Task: estimate the PET-OMAD-S (machine-learned potential) result for Sc3Hf (P21/m).
Answer: formation enthalpy 0.00 eV per atom

Task: estimate the GGA-PBEsol result for TiW2N (P4/nmm).
Answer: formation enthalpy -0.82 eV per atom

Q: What does r²SCAN give for BaSrAu2P2 (No. 25) ((2,2) superlattice)?
A: The formation enthalpy is -0.95 eV per atom.

Task: estimate the r²SCAN result for Hf4Cr2ZnCd (No. 47) ((2,2) superlattice).
Answer: formation enthalpy 0.05 eV per atom

Q: What does RPA@r²SCAN give for Ni2ZrTi (No. 6) ((1,1) superlattice) (remark: doubtful: it includes the strain energy of another functional's geometry)?
A: The formation enthalpy is -0.36 eV per atom.

Task: estimate the PET-OMAD-S (machine-learned potential) result for tungsten dinitride (No. 187).
Answer: formation enthalpy -0.50 eV per atom

Task: estimate the PET-MAD-S 1.6+D3(BJ) (machine-learned potential) result for Ca2CdZnSe2S2 (No. 6) ((2,2) superlattice).
Answer: formation enthalpy -1.43 eV per atom

Task: estimate the r²SCAN result for Hf4InGaC2 (No. 166) ((2,2) superlattice).
Answer: formation enthalpy -0.83 eV per atom

Task: estimate the MS-PBEl result for Al3Ga3N3P2As (No. 6) ((1,1) superlattice) (remark: doubtful: it includes the strain energy of another functional's geometry).
Answer: formation enthalpy -0.46 eV per atom

Task: estimate the GGA-PBEsol result for TaCoNiSi3 (R3m).
Answer: formation enthalpy -0.51 eV per atom

Task: estimate the GGA-PBEsol result for MgIr2CoC (P4/mmm).
Answer: formation enthalpy -0.06 eV per atom

Task: estimate the PET-OMat-S (machine-learned potential) result for Mn2CoNiSi2 (No. 14) ((2,2) superlattice).
Answer: formation enthalpy -0.48 eV per atom

Task: estimate the HSE result for MgSnPAs (No. 9).
Answer: formation enthalpy -0.39 eV per atom

Task: estimate the r²SCAN result for Ni2Ga2Al (P-3m1).
Answer: formation enthalpy -0.51 eV per atom

Task: estimate the r²SCAN+D3(BJ) result for Al2SeSBr2 (No. 6).
Answer: formation enthalpy -1.29 eV per atom

Task: estimate the MACE-MPA-0 (machine-learned potential) result for In4Bi (No. 164).
Answer: formation enthalpy 0.02 eV per atom

Task: estimate the PET-MAD-S 1.6 (machine-learned potential) result for CdHgC2N4 (No. 164) ((3,3) superlattice).
Answer: formation enthalpy 0.17 eV per atom

Q: What does LDA give for HfRhPdAg (No. 47) (remark: doubtful: it includes the strain energy of another functional's geometry)?
A: The formation enthalpy is -0.65 eV per atom.

Task: estimate the GGA-PBEsol result for Ru2CuAl3 (No. 65).
Answer: formation enthalpy -0.60 eV per atom

Q: What does PET-MAD-S 1.6 (machine-learned potential) give for Ta3Nb3Pt2 (No. 148) ((2,2) superlattice)?
A: The formation enthalpy is -0.41 eV per atom.

Q: What does GGA-PBEsol give for Ti6WIr5 (No. 65)?
A: The formation enthalpy is -0.76 eV per atom.

Q: What does HSE give for Cu2C2N2SeS (No. 156) ((1,1) superlattice)?
A: The formation enthalpy is 0.14 eV per atom.

Q: What does OFR2 give for TaNbRu2Co2Pt2 (No. 47) ((2,2) superlattice) (remark: doubtful: it includes the strain energy of another functional's geometry)?
A: The formation enthalpy is -0.40 eV per atom.

Task: estimate the GGA-PBEsol result for Sc2Ni8ZnAu (No. 115) ((2,2) superlattice).
Answer: formation enthalpy -0.43 eV per atom